MS1 predicts that hexagonal ZrPo [P6$_3$/mmc] (remark: doubtful) has an average band velocity magnitude at E$_F$ of 3.829 10⁵ m/s.